Calculated properties

Q: What does r²SCAN+SOC give for negative charge carriers (e⁻) in Bi2BrHoO4 in P4/mmm, no. 123?
A: The (S²σ/τ)_max at T = 300 K is 2.4 ×10¹⁰ W/(m K² s), the (S²σ/τ)_max at T = 600 K is 6.4 ×10¹⁰ W/(m K² s) and the (S²σ/τ)_max at T = 900 K is 11 ×10¹⁰ W/(m K² s).

Q: What does r²SCAN+U and HSE06 give for CCeFO3 in P-62c, no. 190 (remark: signs depend on the cell's orientation)?
A: The piezoelectric coefficient d11 is -7.2 pC/N.

Task: estimate the DFT-r2SCAN result for Ge5Te6 in R-3m, no. 166.
Answer: λ_ep 0.89, partial λ of the lowest three phonon branches relative to λ_tot 28 %, superconducting critical temperature T_c 3.8 K, T_c^aniso 4.1 K, T_c^McMillan 4.0 K and Allen–Dynes T_c 4.2 K

Q: What does HSE06+SOC give for hole transport in BCl2KO3Zn2 in R32, no. 155?
A: The (S²σ/τ)_max at T = 300 K is 13 ×10¹⁰ W/(m K² s), the (S²σ/τ)_max at T = 600 K is 21 ×10¹⁰ W/(m K² s) and the (S²σ/τ)_max at T = 900 K is 24 ×10¹⁰ W/(m K² s).